Simulation summary

Within r²SCAN+rVV10, Pb5Bi2Se8 (P-3m1) is found to have a theoretical lowest direct energy gap with spin–orbit effects of 0.16 eV.